compound  space group  system  theory  work function [eV]
Ga4Au2YCa(011) slab  Amm2, #38  top layer Y, then Au  r2SCAN meta-GGA  2.96